Calculated properties

KMnBiCl6 [P312], (10-11)-layered antiferromagnetic order
functional: BEEF-vdW
largest single-site spin moment (m_max): 4.484 μB

Cu5Co3PtNi [P4mm]
functional: GGA-PBEsol
largest single-site spin moment (m_max): 1.661 μB

CuPdFeF6 [P4_2nm]
functional: r²SCAN
largest single-site spin moment (m_max): 4.120 μB

ZnMn2TiO6 [R3], -1.5% biaxial strain parallel to (0001)
functional: rMS-RPBEl
largest single-site spin moment (m_max): 4.371 μB

FeGaI6 [Cm], P = 2 GPa
functional: rev-vdW-DF2
largest single-site spin moment (m_max): 3.418 μB

Mg4MnCd3S4Te4 [Cm], +1.5% uniaxial strain along [010]
functional: TPSSh
largest single-site spin moment (m_max): 4.438 μB

ordered PbCuCrTe0.5S2.5 [Pm]
functional: LDA
largest single-site spin moment (m_max): 2.752 μB

CrAsS4 [C2/m], relaxed from C2
functional: r²SCAN
largest single-site spin moment (m_max): 2.823 μB

PuTl3 [Pm-3m], (111) in-plane biaxial strain of +4.5%, no out-of-plane cell relaxation
functional: HSE06
remark: doubtful: the result may have an error that comes from the set-up or the analysis
largest single-site spin moment (m_max): 5.590 μB

U2N2Te [I4/mmm], +5.4% shear strain between [100] and [001]
functional: HSE06
largest single-site spin moment (m_max): 1.532 μB

GaCoF6 [R-3]
functional: r²SCAN
largest single-site spin moment (m_max): 3.218 μB

Hf2FeIr2NiAl2 [P-4m2]
functional: r2SCAN+SOC
remark: doubtful
largest single-site spin moment (m_max): 0.740 μB

YCr2AlO6 [R3]
functional: PBEsol+U
largest single-site spin moment (m_max): 2.900 μB

ScCoC [P42/mmc], spins alternating (100) planes
functional: LDA
remark: doubtful
largest single-site spin moment (m_max): 0.001 μB

NiB2O4 [C2/c], ↑↓↑↓ spin order
functional: r²SCAN
largest single-site spin moment (m_max): 1.695 μB
total energy relative to the ferromagnetically initialised calculation: 0.474 meV per Ni atom

ReF6 [R-3]
functional: PBEsol+SOC
largest single-site spin moment (m_max): 0.687 μB
maximum absolute m_orb over all atomic sites: 0.427 μB

CaCoS2O8 [C2/m], 120° spiral spin structure
functional: HSE06
largest single-site spin moment (m_max): 2.751 μB
total energy relative to the calculation initialised with parallel magnetic moments: -1.568 meV per Co atom

Cs2NaVClF5 [I4mm], (101)-layered antiferromagnetic order
functional: r²SCAN
largest single-site spin moment (m_max): 1.853 μB

Cs2FeF6 [P-3m1], (10-10)-layered antiferromagnetic order
functional: GGA-PBEsol
largest single-site spin moment (m_max): 3.412 μB
relative energy vs. the run started from ferromagnetic order: -104.7 meV per Fe atom

PbReF6 [R-3]
functional: HSE06
largest single-site spin moment (m_max): 2.696 μB

MgFeCu2N [P4/mmm]
functional: GGA-PBEsol
remark: doubtful: two programs disagree under PBEsol
largest single-site spin moment (m_max): 1.536 μB

MnO [Cm], P = 8 GPa
functional: GGA-PBEsol
remark: doubtful: it relaxed to a cell whose proportions differ from the given one's by over 8%
largest single-site spin moment (m_max): 3.866 μB
experimental value: MnO (Fm-3m) at ambient pressure: ordered moment 5 μB (for Mn, neutron diffraction)

BaCoSe2O8 [R-3], moments aligned in the same direction
functional: r²SCAN
largest single-site spin moment (m_max): 2.597 μB

SrFeBi2O6 [R3], ε = +3% along [0001], all other strain components zero
functional: MS1
largest single-site spin moment (m_max): 4.050 μB

CoFCl [P2_1/m], 90° spiral spin structure
functional: HSE06
largest single-site spin moment (m_max): 2.698 μB
total energy relative to the calculation initialised with parallel magnetic moments: -2.412 meV per Co atom

Na2OsCl6 [R-3]
functional: r2SCAN+rVV10
largest single-site spin moment (m_max): 1.343 μB

H4NiNBr3 [P6_3]
functional: GGA-PBEsol
largest single-site spin moment (m_max): 1.341 μB

CuAs2O6 [P-1]
functional: r2SCAN+D3(BJ)
largest single-site spin moment (m_max): 0.642 μB

Na2MnTeO6 [R3], spins alternating (10-10) planes
functional: TM
largest single-site spin moment (m_max): 2.693 μB

HfVSe3Te [Pm], spins ferromagnetic
functional: HSE06+D3(BJ)
largest single-site spin moment (m_max): 1.767 μB

BaSrYFeO6 [F-43m]
functional: GGA-PBEsol
largest single-site spin moment (m_max): 2.294 μB

Na3Mn2SbO6 [C2/m]
functional: rMS-RPBEl
largest single-site spin moment (m_max): 4.497 μB